DFT results

Compound; Symmetry; System; Method; Remark; Result
InGaZnO4 (R3m) with Tl on 25% of the Ga sites (3.1×10²¹ cm⁻³); -; crystal with Ga and Zn in separate layers, periodic array of neutral dopants, at the undoped r2SCAN lattice, no spin-orbit coupling; HSE06 on r2SCAN geometries; this method missed its lab check; theoretical doped-minus-undoped band gap difference using the host-like band edges -0.366 eV
gas-phase dissociation RhCp(CO)(PH3)⁺ → RhCp(CO) + PH3⁺; -; -; ωB97M-V//ωB97X-D3(BJ); "not checked against measurements; a ground state's spin is unsure"; ΔE of dissociation at 0 K 5.08 eV
rutile-type TiO₂ with 1 Si substituted for Ti per 8 formula units; -; epitaxial (110) film, misfit strain +2%, P1 symmetry, a ≤ b in the ideal rutile setting; DFT-PBEsol; "not checked against measurements; functionals disagree on how polar it is; for one orientation of the dopants; the cell is polar, so this may be a frozen ferroelectric's response; undoped rutile TiO2 comes out much too soft; includes local shifts around the defects"; P_ion (formal charges) 3.5 μC cm⁻²
α-quartz SiO₂(0001) with 9.7 OH per nm² before adsorption, all in geminal Si(OH)2 pairs, after taking up 5.6 HCl per nm²; -; removal of one surface atom as SiCl4(g), 1.44 nm² supercell; r2SCAN+rVV10; "not checked against measurements; an upper bound"; energy of removal at the most favourable site found, using surface ligands where any are needed 3.53 eV
non-crystalline In–Ga–Zn oxide with [In]:[Ga]:[Zn] = 3:1:2; -; "O atom (bonded to 2 In, 1 Ga and 1 Zn; 3.17 Å from the defect) at an O vacancy (charge 0; the missing O was bonded to 2 In and 1 Ga; nearest metals In at 1.7 Å, In at 1.9 Å, Ga at 2.3 Å, In at 3.3 Å and In at 3.7 Å)"; LAK on r2SCAN geometries; "such values missed their lab check; a learned potential made the glass; it may ionize in a larger cell; the sign means little, as η is near 1"; ¹⁷O C_Q -4.47 MHz
second intermediate in the aqueous cleavage of the Si-N bond of Si(NH2)2(OH)-NHSiH3 (a cluster model of silicon nitride) by water (helped by F⁻); -; "3 further explicit waters, etchant at 1 mol/L, associative path; at this point: adduct"; ωB97M-V/SMD//B3LYP-D4; -; "Wiberg index of the scissile Si–N bond to the leaving group 0.73; partial charge on the central Si from IAO population analysis 1.76 e; partial charge on the leaving nitrogen from intrinsic atomic orbital analysis -1.19 e"
a-GaZnO (Ga:Zn = 1:5); -; "Zn atom (bonded to 4 O; 3.61 Å from the defect) at interstitial H (charge -1; as H on metal; nearest metals Zn at 1.7 Å, Zn at 1.8 Å, Zn at 2.6 Å, Zn at 3.3 Å and Zn at 3.3 Å)"; DFT-r2SCAN; "such values missed their lab check; a learned potential made the glass; usually not the lowest form at this charge"; "nuclear quadrupole coupling constant C_Q of ⁶⁷Zn 27.0 MHz; electric field gradient asymmetry parameter 0.37"
MgO; Fm-3m; N migration by the interstitial mechanism, path: the lowest for long-range travel, charge +1; DFT-r2SCAN; "the supercell may bias an open shell's anisotropy; not checked against measurements"; "minimum eigenvalue of ΔP_ij = P_ij(saddle) − ⟨P_ij(ground state)⟩, averaged over orientations, P being the elastic dipole tensor (positive for expansion) -6.7 eV; intermediate principal component of the activation elastic dipole, saddle point minus orientation-averaged ground state (positive if it expands the crystal) -2.2 eV; highest principal value of the activation elastic dipole tensor (saddle point minus orientation-averaged ground state, positive for expansion) 9.0 eV"
baddeleyite (ZrO₂); -; H at an interstitial site paired with a vacant O site, charge 0, at a 3-fold site of O, C1 symmetry, local vibrational mode: the 2nd highest of 2; DFT-r2SCAN; the H fills the vacancy; proportion of the vibrational mode's kinetic energy localised on the hydrogen of the defect 0.96
Al(N(CH3)2)2(Me-amd) adsorbed on Al/Co-terminated CoAl(110); -; Me-amd: N,N'-dimethylacetamidinate; r2SCAN+rVV10//rev-vdW-DF2; "the same calculation in rev-vdW-DF2 missed its lab check; the slab's lower magnetic state isn't used"; "surface binding energy of the adsorbate, E_b (negative if bound) -2.47 eV; formation energy taking Al(s), CH₄(g), NH₃(g) and H₂(g) as the reference states 5.30 eV"
the Σ83 (735)[11-2] symmetric tilt grain boundary in fcc Rh; -; -; r2SCAN + Landauer transport; this method missed its lab check; "area-specific resistance 0.470 fΩ m²; electron reflection coefficient R (mean) 51.8 %; Landauer conductance per unit area 1.101 ×10¹⁵ S/m²"
IrAl; Pm-3m; free-standing 1.33 nm diameter [111] nanowire, 54 atoms per repeat, as Al27Ir27; RPBE on rescaled r2SCAN geometries; this method missed its lab check on elements' work functions; work function 4.81 eV
non-crystalline In–Ga–Zn oxide with [In]:[Ga]:[Zn] = 4:2:3; -; "H atom (neighbours In at 1.82 Å (which has 4 O); nearest O at 2.65 and 2.69 Å) at interstitial H (charge -1; as H on metal; nearest metals In at 1.8 Å, Ga at 2.3 Å, Ga at 2.7 Å, Zn at 2.8 Å and Zn at 3.0 Å)"; DFT-r2SCAN; "such values missed their lab check, which had only other elements; a learned potential made the glass; usually not the lowest form at this charge"; "nuclear quadrupole coupling constant C_Q of ²H 0.046 MHz; electric field gradient asymmetry parameter 0.15"
amorphous Al₂O₃ with 7.2 OH/nm²; -; "reaction O-H* + MoO2Cl2 → O-MoO2Cl* + HCl at a full inhibitor layer of hexamethyldisilazane (bound by SiMe3(NHSiMe3) + H* → SiC3H9* + SiC3H11N; 2.7 per nm²), less one molecule per cell,, 10 Pa gas pressure, 1.11 nm² cell"; transition-state theory on optB88-vdW//r2SCAN+rVV10; "not checked against measurements; one patch of a glass that a learned potential made; the slab has a lower form; with estimated vibrations"; "Arrhenius activation energy of the reaction from the adsorbed state at 400 °C 1.13 eV; log10 of the forward rate constant from the adsorbed state (s⁻¹) at 400 °C 4.7; common logarithm of the rate coefficient for the reverse process (per second) at 400 °C 8.0; Arrhenius activation energy for product desorption into the gas phase at 400 °C 0.41 eV; log10 of the desorption rate constant of the gaseous product in s⁻¹ at 400 °C 12.5; log10 of the probability of reaction per gas-surface collision at 400 °C -4.1"
CH₂CCH* → CH₂C* + CH* on Al/Sc-terminated Al₃Sc(111); -; -; harmonic transition-state theory on RPBE//rev-vdW-DF2; -; "log10 of the forward rate constant in s⁻¹ at 200 °C 3.4; log10 of the forward rate constant in s⁻¹ at 300 °C 5.2; log10 of the forward rate constant in s⁻¹ at 400 °C 6.4; log10 of the reverse rate coefficient in s⁻¹ per surface site at 300 °C, for unit coverages of the reacting species 6.8"
orthorhombic antipolar Hf₀.₅Zr₀.₅O₂ (space group No. 61, Pbca) containing cerium on 6.25% of its cation sites; -; in-plane cell vectors of the polar phase's (111) plane scaled by -2% biaxial strain, own orientation of lowest energy, one special quasi-random Hf₁₅Zr₁₅Ce₂O₆₄ cell; HSE06 on r2SCAN+rVV10 geometries; not checked against measurements; "HOMO offset relative to the polar Pca2_1 film, with levels aligned at the anions -0.13 eV; CBM relative to the polar Pca21 film's CBM, anion-aligned 0.05 eV"
F_i defect in amorphous In-Zn oxide, cation ratio In:Zn = 1:5; -; site where it relaxes to a fluoride ion in charge state -1, F coordinated to two Zn atoms at 1.98 and 1.98 Å, E_F at the CBM, relative to ½F₂; DFT-r2SCAN; "a learned potential made the glass; not checked against measurements; one site in one model"; formation energy of the defect in the -1 charge state -3.15 eV
O-covered Ir(111) (0.25 ML, fcc sites, 2×2); -; "Cl atom (bonded to Si; one of 5 alike) of intact adsorbed Si2Cl6, surface coverage 0.98 nm⁻²"; PBEsol ΔSCF on r2SCAN+rVV10 geometries; "not checked against measurements; at best metastable, as a reacted form is lower; a charge-transfer final state, so the main line may lie higher"; BE(Cl 2p3/2) + Φ(adsorbate-free surface) − BE(Cl 2p3/2, Cl bonded to Si in Si₂Cl₆ gas) -0.93 eV
Co adatom on free-standing DV-graphene with 4 rim C atoms exchanged for N; -; at the relaxed adatom position; r2SCAN+rVV10; this method missed its lab check; out-of-plane distance from the center plane of the sheet 0.00 angstrom
SiCl4 adsorbed on bare anatase TiO2(101); -; coverage 0.86 per nm², intact; ωB97M-V//r2SCAN+rVV10; "not checked against measurements; at best metastable, as a reacted form is lower in r2SCAN+rVV10"; adsorption energy, negative when adsorption is favourable -0.71 eV
surface reaction PO_ad → O_ad + P_ad on the mixed Ru–Si termination of RuSi(110) (structure type CsCl); -; -; r2SCAN+rVV10//rev-vdW-DF2; not checked against measurements; energy of reaction with all species adsorbed separately -0.26 eV
Si-I; -; substitutional Sn paired with substitutional S, μ_tot(q = +1) = 1 μB, μ_tot(q = 0) = 0 μB; DFT-HSE06; -; "(+/0) charge transition level above the VBM 0.96 eV; (+/0) charge transition level below the CBM 0.18 eV"
gas-phase reaction Ti(tBu)(NMe2)3 → TiH(NMe2)3 + Me2C=CH2; -; -; transition-state theory on ωB97M-V//PBE0-D3(BJ); not checked against measurements; "log10 k∞ (s⁻¹) at 200 °C -4.2; log10 k∞ (s⁻¹) at 300 °C -1.1; log10 k∞ (s⁻¹) at 400 °C 1.0"
Pb-doped Sr₃Ti₂O₇ (Ruddlesden-Popper phase, 1 Sr replaced per 2 formula units); -; stress-free, space group P1, the ideal Ruddlesden-Popper cell's axes a ≤ b, single domain at 0 K and fixed strain; r2SCAN+rVV10 with PBEsol's Born charges and ε∞; "this method missed its lab check; the cell is polar, so this may be a frozen ferroelectric's response"; "a-axis large-signal dielectric constant κ for a ±1 MV/cm field swing 143; electric-field-induced polarisation at 1 MV/cm along the stiffer of the ±a directions 12.28 μC cm⁻²; energy storage density (ESD) at 1 MV/cm in the stiffer of the ±a directions 5.49 J/cm³; induced polarization along the a axis at 1 MV/cm for the softer field polarity 12.79 μC cm⁻²; energy storage density (ESD) at 1 MV/cm in the softer of the ±a directions 5.63 J/cm³"
dissociative electron attachment to gas-phase Ge(NH₂)₄ producing Ge(NH₂)₃⁻ and NH₂; -; -; CCSD(T)//ωB97X-D3(BJ); not checked against measurements; thermochemical threshold E_th(0 K) 2.30 eV
Si₀.₅Ge₀.₅(100) (2×1) reconstruction with one H on each atom of the dimers; -; etch step (*Ge)2(*GeH)SiH + H2O(g) → (*Ge)2SiH(OH) + *GeH2 (H2O breaking the Si-Ge dimer bond), site with one Si atom initially bonded to one H (1.49 Å) and three Ge (2.38, 2.39, 2.44 Å), 1.22 nm² surface cell; transition-state theory on r2SCAN+rVV10; "this method missed its lab check on barriers; one random arrangement of the alloy"; "log10 of the rate in s⁻¹ at which a free site reacts over the barrier with the gas at 1 Torr, 25 °C -14.1; log10 of the rate in s⁻¹ at which a free site reacts over the barrier with the gas at 1 Torr, 250 °C -6.9; log10 of the rate in s⁻¹ at which a free site reacts over the barrier with the gas at 1 Torr, 600 °C -2.9; log10 of the kinetic constant in s⁻¹ for the adsorbed molecule passing over the barrier at 25 °C -7.5"
amorphous InGaZnO₄ generated with a cooling rate of 270 K/ps; -; "O atom (bonded to 1 In, 2 Ga and 1 Zn; 3.56 Å from the defect) at interstitial H (charge +1; as a hydroxyl; nearest metals Ga at 2.6 Å, Zn at 2.7 Å, In at 2.7 Å, In at 3.0 Å and In at 3.0 Å)"; DFT-r2SCAN; "not checked against measurements; a learned potential made the glass; includes a lasting rearrangement of the glass; without the cell's charged background, about 0.2 eV higher per unit of positive charge; with the core hole its sign may differ"; "O 1s XPS binding energy shift (initial-state approximation) referenced to the mean of all O sites in the defect-free film 0.56 eV; O 1s binding energy shift in the initial-state approximation, relative to the same atom without the defect -0.04 eV"
L21 Zn₂AuAg; -; -; PBEsol + Boltzmann transport with electron-phonon scattering; the same calculation in r2SCAN missed its lab check; "electron-phonon resistivity ρ_e-ph at T = 295 K 6.37 μΩ-cm; electron mean free path λ at 295 K, from the ρλ product and the phonon-limited resistivity 13.2 nm"
ZrO₂:(Al,Nb) in the polar Pca2₁ phase, on 12.5% and 12.5% of cation sites respectively; -; relaxed lattice parameters and positions (zero stress), one Zr₂₄Al₄Nb₄O₆₄ SQS, no configurational averaging; r2SCAN+rVV10; "not checked against measurements; uncertain, as one strain is very soft"; "B_H 159 GPa; Hill shear modulus, G_H 79 GPa"
triclinic Lu₄B₃C₄; P1̄; crystal structure from r²SCAN, cell edges a, b, c in order of increasing length; DFT-HSE06; -; ⟨v_F⟩ 7.51 ×10⁵ m/s
single interstitial Ta atom in a-Ta₃₆Si₁₄N₅₀; -; initial guess: largest voids, structure relaxed, mean across sites; DFT-r2SCAN; "not checked against measurements; a learned potential made the glass; the glass settled further at some sites"; E_sol (ref. bulk Ta) -0.37 eV
orthorhombic antipolar Hf₀.₅Zr₀.₅O₂ (space group No. 61, Pbca) containing germanium on 6.25% of its cation sites; -; in-plane cell vectors of the polar phase's (001) plane scaled by +1% biaxial strain, own orientation of lowest energy, one special quasi-random Hf₁₅Zr₁₅Ge₂O₆₄ cell; DFT-r2SCAN; not checked against measurements; energy above the polar Pca2_1 film 34.7 meV per formula unit